Calculated properties

* N on O's site near the interface of amorphous Al2O3 on amorphous InGaZnO4, 6.6 Å into the amorphous InGaZnO4 from interface 2, at a site bonded to 2 Ga + 1 In + 1 Zn: HSE06 (remark: one site in one model; a metastable level; includes a wider rearrangement of the stack; this method missed its lab check) E(0/-1) − EV, with EV of amorphous InGaZnO₄ 1.01 eV, trap level (0/-1) below EC of a-InGaZnO₄ 1.61 eV, E(0/-1) − EV, with EV of amorphous Al₂O₃ 0.95 eV, trap level (0/-1) below EC of a-Al₂O₃ 4.49 eV
* N_O point defect close to the interface of amorphous SiO₂ on amorphous InGaZnO₄, 1.3 Å into the amorphous InGaZnO4 from interface 1: HISS (remark: one site in one model; the glass itself may hold the carrier; includes a wider rearrangement of the stack; an unsure charge correction; the same calculation in HSE06 missed its lab check) E(+5/0) − EV, with EV of amorphous InGaZnO₄ 2.72 eV, E(+5/-1) − EV, with EV of amorphous InGaZnO₄ 2.74 eV
* O-deficient site (V_O) with added H close to the a-HfO₂/a-InGaZnO₄ interface, 6.3 Å into the amorphous InGaZnO4 from interface 1: HSE06 (remark: one site in one model; a metastable level; the glass itself may hold the carrier; the passivant doesn't stay bonded at the defect; includes a wider rearrangement of the stack; its depth differs with its charge; this method missed its lab check) E(+2/+1) − EV, with EV of amorphous InGaZnO₄ 1.66 eV